r2SCAN+rVV10 predicts that Gd-doped wurtzite AlN with Gd on 33.3% of cation sites ((0001) film at +1% biaxial strain, one quasi-random Al32Gd16N48 cell, uniform polarization reversal through the layered hexagonal structure) (remark: not checked against measurements) has an activation barrier for ferroelectric switching of 325.3 meV per formula unit and an end-point energy difference of the switching path (final minus initial) at fixed dopant arrangement of 1.7 meV per formula unit.